Simulation summary

Ta2PdSe6 (C2/m), neutral Pd-on-Ta antisite, 27-atom cell
functional: r²SCAN+rVV10
density of states N(E) averaged over approximately E_F ± 0.4 eV: 0.246 states/eV per atom

Pt2GeSi (Pmn21), Ga dopant on a Ge site (Ga_Ge), 25% Ga substitution
functional: DFT-LDA
density of states N(E) averaged over approximately E_F ± 0.4 eV: 0.245 states/eV per atom

Al4HfZrC5 (R3m)
functional: r2SCAN meta-GGA
density of states N(E) averaged over approximately E_F ± 0.4 eV: 0.142 states/eV per atom

ZnAl2 (P-3m1), Si dopant on an Al site (Si_Al) (next to 12 Al), on 1 of 16 sublattice sites
functional: DFT-LDA
density of states N(E) averaged over approximately E_F ± 0.4 eV: 0.361 states/eV per atom

GaAlNAs (P3m1), C dopant on a N site (C_N) (1-fold site), 25% C substitution
functional: MS2
density of states N(E) averaged over approximately E_F ± 0.4 eV: 0.153 states/eV per atom

PdCoSi4 (P4/mmm), Cu dopant on a Co site (Cu_Co), 25% Cu substitution
functional: GGA-PBE
density of states N(E) averaged over approximately E_F ± 0.4 eV: 0.297 states/eV per atom

HfTiSi4 (Amm2), neutral Si vacancy (site 3 of 4), 30-atom cell
functional: revTPSS
density of states N(E) averaged over approximately E_F ± 0.4 eV: 0.297 states/eV per atom

TaVN (P4/nmm), neutral interstitial N (N_i), 24-atom supercell
functional: DFT-LDA
density of states N(E) averaged over approximately E_F ± 0.4 eV: 0.445 states/eV per atom

Ge3Si2C (P3m1), neutral Si antisite on the C site (Si_C), 24-atom supercell
functional: r2SCAN meta-GGA
density of states N(E) averaged over approximately E_F ± 0.4 eV: 0.091 states/eV per atom

GaAl5As6 (C2/m), neutral Ga antisite on the Al site (Ga_Al) (site 2 of 3), 36-atom supercell
functional: GGA-PBE
density of states N(E) averaged over approximately E_F ± 0.4 eV: 0.295 states/eV per atom

B2 AuMg, neutral N interstitial defect (N_i), 32-atom supercell
functional: GGA-PBE
density of states N(E) averaged over approximately E_F ± 0.4 eV: 0.293 states/eV per atom

Ba3Mo2O7 (I4/mmm), neutral C interstitial defect (C_i), 24-atom supercell
functional: GGA-PBEsol
density of states N(E) averaged over approximately E_F ± 0.4 eV: 0.455 states/eV per atom

Ti2CN (P-1), neutral Ti vacancy (next to 4 C and 2 N), 32-atom cell
functional: GGA-PBEsol
density of states N(E) averaged over approximately E_F ± 0.4 eV: 0.238 states/eV per atom

dititanium carbide (C2/m), O dopant on a C site (O_C), on 1 of 12 sublattice sites
functional: GGA-PBE
density of states N(E) averaged over approximately E_F ± 0.4 eV: 0.685 states/eV per atom

double perovskite Ba2LiOsO6
functional: GGA-PBEsol
remark: doubtful
density of states N(E) averaged over approximately E_F ± 0.4 eV: 0.396 states/eV per atom
spin polarization near the Fermi level: 10.71 %

MgBi (P-6m2), In dopant on a Bi site (In_Bi), 1-in-18 doping, with +1% equibiaxial strain parallel to (0001)
functional: GGA-PBEsol
density of states N(E) averaged over approximately E_F ± 0.4 eV: 0.522 states/eV per atom

YCl, S substituting for Cl in a sheet, 5.56% S
functional: DFT-LDA
remark: doubtful
density of states N(E) averaged over approximately E_F ± 0.4 eV: 1.089 states/eV per atom

Ag3Cu3AlSn (Pm)
functional: GGA-PBE
density of states N(E) averaged over approximately E_F ± 0.4 eV: 0.288 states/eV per atom

SnGeSb2 (R3m)
functional: PW91
remark: doubtful
density of states N(E) averaged over approximately E_F ± 0.4 eV: 0.351 states/eV per atom

PbGe (F-43m)
functional: vdW-DF-C09
density of states N(E) averaged over approximately E_F ± 0.4 eV: 0.172 states/eV per atom

Ta3Sn (Pm-3n), neutral vacant Sn site (Va_Sn), 32-atom supercell
functional: DFT-LDA
remark: doubtful: the average over energy may be far from the value at the Fermi level itself, and can even change the other way
density of states N(E) averaged over approximately E_F ± 0.4 eV: 1.045 states/eV per atom

tungsten(IV) telluride (Pmn21), neutral vacant W site (Va_W) (site 1 of 2), 24-atom supercell
functional: rev-vdW-DF2
density of states N(E) averaged over approximately E_F ± 0.4 eV: 0.433 states/eV per atom

Nb5Te4 (I4/m), neutral C interstitial defect (C_i), 27-atom supercell
functional: GGA-PBEsol
density of states N(E) averaged over approximately E_F ± 0.4 eV: 0.615 states/eV per atom

CoNi3Si8 (C2/m), neutral vacant Ni site (Va_Ni) (site 1 of 2), 36-atom supercell
functional: PW91
density of states N(E) averaged over approximately E_F ± 0.4 eV: 0.269 states/eV per atom